Task: estimate the r2SCAN+rVV10 result for P21/c ZrO2(11-1) on P-4m2 HgCdTe2(001) [zincblende (100)].
Answer: work of separation 0.35 J/m², minimum atom–atom distance between film and substrate 2.49 Å and interfacial dipole -0.07 eV

Task: estimate the dielectric-dependent PBE0 result for amorphous Zr0.7B0.3O1.35N0.34 on 4H-SiC (remark: a learned potential made the glass).
Answer: calculated dielectric film band gap (E$_g$) 4.655 eV

Q: What does r2SCAN+rVV10 with HSE06 band edges give for ZrSi$_2$ (001) [Cmcm]/Gd$_2$O$_3$ (110) [Ia$\bar{3}$] (remark: this method failed a lab check: a barrier's change between two metals on one substrate; 4f levels left out)?
A: The electron barrier height is 1.57 eV and the hole barrier height is 3.82 eV.

Q: What does r2SCAN+rVV10 with HSE06 band edges give for PrMg (110) [Pm$\bar{3}$m]/HfSiO$_4$ (101) [I4$_1$/amd] (remark: this method failed a lab check: a barrier's change between two metals on one substrate; 4f levels left out)?
A: The electron barrier height is 2.50 eV and the hole barrier height is 4.79 eV.

Task: estimate the r2SCAN+rVV10 result for TaN (10$\bar{1}$1) [P$\bar{6}$m2] on top of MoS$_2$ (0001) [R3m] (remark: this method failed a lab check: work of separation).
Answer: work of separation 1.96 J/m²

Task: estimate the r2SCAN with HSE06 band edges result for Au$_3$Zn on a 4H-SiC (000$\bar{1}$) substrate (remark: this method failed its lab check).
Answer: electron barrier height 1.90 eV and hole barrier height 1.23 eV

Q: What does HSE06 + spin-orbit coupling give for an In$_x$Al$_{1-x}$Sb (x = 0.375)/InAs heterostructure, pseudomorphic on InAs(110)?
A: The conduction-band edge of InAs above that of In$_{0.375}$Al$_{0.625}$Sb is -1.097 eV, the valence-band edge of In$_{0.375}$Al$_{0.625}$Sb above that of InAs is 0.567 eV, the calculated band gap E$_g$ of In$_{0.375}$Al$_{0.625}$Sb is 0.830 eV and the calculated band gap E$_g$ of InAs is 0.300 eV.

Q: What does r2SCAN+rVV10 give for Pb(111) on V-ended V2AlC(0001) (211 MAX structure)?
A: The work of separation is 2.74 J/m², the work of adhesion (capped at twice the metal surface energy) is 0.93 J/m², the contact angle (CA) is 0 deg and the interfacial distance is 2.35 Å.